First-principles data

1. Cr5Al2CN2 in R-3m, rhombohedral: r2SCAN meta-GGA (remark: not the ground state) density 5.374 g/cm3, average nearest-neighbor distance 2.126 Å, a-axis lattice constant 2.877 Å, lattice parameter c 45.76 Å, average first-shell bond length around the Cr site 2.013 Å
2. KCaSn2O6 in Cmmm: r2SCAN meta-GGA density 5.177 g/cm3, average nearest-neighbor distance 2.160 Å, a-axis lattice constant 8.069 Å, b-axis length 8.074 Å, lattice parameter c 4.063 Å, ⟨d_NN⟩ (Sn site, 6-fold coordination) 2.041 Å
3. SnSi7 in R-3m, rhombohedral: r2SCAN meta-GGA density 3.049 g/cm3, average nearest-neighbor distance 2.389 Å, a-axis lattice constant 3.883 Å, lattice parameter c 78.90 Å, ⟨d_NN⟩ (Sn site, 4-fold coordination) 2.719 Å
4. RhIn2 in Fm-3m, cubic: r2SCAN meta-GGA density 8.710 g/cm3, average nearest-neighbor distance 2.741 Å, a-axis lattice constant 6.330 Å, ⟨d_NN⟩ (In site, 4-fold coordination) 2.741 Å